| crystal | space group | functional | remark | energy of mixing from ZnS and ZnSe in the F-43m structure [meV/atom] |
|---|---|---|---|---|
| ordered ZnSe0.75S0.25 | P-43m, #215 | HSE06 | doubtful: it includes the strain energy of another functional's geometry | 7.375 |